* RuNi3Cu2 (space group P3m1), (11-20) surface, 7.6 Å film: r²SCAN (remark: doubtful) surface energy 2.2 J/m2
* Sc6Cu5Zn (space group Cmmm, #65), (010) face, film 20.5 angstroms in thickness: r²SCAN+D3(BJ) (remark: doubtful: it includes the strain energy of another functional's geometry) surface energy 1.7 J/m2